DFT results

Q: What does r2SCAN ΔSCF on r2SCAN+rVV10 geometries give for a Hf atom (in Cl3Hf; bonded to 3 Cl, and to C of the surface) of the adsorbed product of the step C-H* + HfCl4 → C-HfCl3* + HCl on H-terminated diamond(111) surface, one H atom per outermost C atom (adsorption density 1.14 nm⁻²) (remark: not checked against measurements; the product may have lower forms; less sure for a transition metal in a compound)?
A: The Hf 4f7/2 initial-state shift vs. Hf bound to 4 Cl in HfCl₄(g) is -0.98 eV.

Q: What does r2SCAN ΔSCF on r2SCAN+rVV10 geometries give for a surface Hf atom (bonded to 3 O and 4 F, and to O of the adsorbate; 2.1 Å below the adsorbate-free surface's top heavy atom) beside intact adsorbed CoCp(CO)2 on fluorinated m-HfO₂(1̄11) at a coverage of 18.3 F atoms nm⁻² (adsorption density 0.76 nm⁻²) (remark: its lab check passed, but had no case like this; the surface is metastable, as it has a lower form; a bond of the surface opens; less sure for a transition metal in a compound)?
A: The initial-state Hf 4f7/2 chemical shift referenced to the substrate signal is 0.74 eV.